Formula & Space group & System & Method & Remark & Isotropic ⁶⁹Ga hyperfine coupling a [MHz] & Axial ⁶⁹Ga hyperfine coupling b (A∥ = a + 2b) [MHz] \\
\hline
zincblende gallium monophosphide & - & Ga-on-P antisite defect (Ga_P), charge -1, spin 1/2, about Cs symmetry, nucleus: Ga with 3 P at 2.35 to 2.37 Å and 1 Ga at 2.52 Å, 2.52 Å from the atom with the most spin & PBEsol on HSE06 geometries & the isotropic part lacks core polarization & 503 & 61.6 \\
wurtzite gallium mononitride & P63mc & Mn–vacancy defect pair (Mn_Ga–V_Ga), charge -3, spin 2, about Cs symmetry, nucleus: Ga with 4 N at 1.93 to 1.96 Å, 3.27 Å from the atom with the most spin, mean of 2 alike & PBEsol on HSE06 geometries & may be spin-contaminated; the isotropic part lacks core polarization & 14.0 & 0.73 \\
β-Ga2O3 & C2/m & Be on Ga's site, charge +1, spin 1, on the Ga site with 4 O at a mean 1.84 Å, about C1 symmetry, nucleus: Ga with 4 O at 1.83 to 1.87 Å, 5.13 Å from the atom with the most spin & r²SCAN on HSE06 geometries & a lower, rearranged state exists; the isotropic part lacks core polarization; in a test radical the isotropic part was over 25% off the all-electron value & -15.9 & 0.42 \\
indium gallium zinc oxide & P2/m & Li–Sn defect pair (Li_Zn–Sn_Ga), Ga and Zn ordered in rows, charge +1, spin 1/2, about C1 symmetry, nucleus: Ga with 5 O at 1.86 to 2.10 Å, 1.98 Å from the atom with the most spin & r²SCAN on HSE06 geometries & the isotropic part lacks core polarization; in a test radical the isotropic part was over 25% off the all-electron value & -64.2 & -1.24 \\
zinc-blende GaAs & F-43m & B on Ga's site next to O on As's site, charge 0, spin 1/2, about C3v symmetry, nucleus: Ga with 4 As at 2.46 Å, 7.62 Å from the atom with the most spin, mean of 3 alike & PBEsol on HSE06 geometries & this charge is never the stable one; the isotropic part lacks core polarization & 37.3 & 0.98 \\